Within r²SCAN+rVV10, single Cs atom on S-deficient freestanding monolayer 1T-TiS2, with a closest pair of S atoms removed from the top and bottom surfaces (adsorbed state, relaxed) (remark: the spin state depends on the k-mesh) is found to have a Hirshfeld moment of Cs of 0.01 μB and a net spin moment of 4.99 μB.